DFT results

r2SCANh gives layered perovskite calcium pyroniobate (No. 4) a net spin moment of 0.00 Bohr magnetons per atom.
HSE06 hybrid DFT gives ZrCd2O4 (No. 95) a volume of 14.2 Å3/atom.
r2SCAN+D4 with independent particles and HSE06's gap, where absorption reaches 1 per μm gives hexagonal Bi2Ge2Te5 (P-3m1) (gap: HSE06, wavelength: 193, thickness: 500) (remark: by direct transitions alone, 0.09 eV above the indirect gap) a threshold energy hν for an absorption coefficient of 1 per micron of 1.12 eV.
r2SCAN meta-GGA predicts that ilmenite magnesium metastannate has a phonon thermal conductivity κph in the direction where it is highest, from the Boltzmann equation with r2SCAN at 300 K of 14.07 W/(m·K).